Computed values

With r2SCAN+rVV10, we obtain for AuSbS2 (C2/c) an elastic constant (C46) of -9.2 GPa.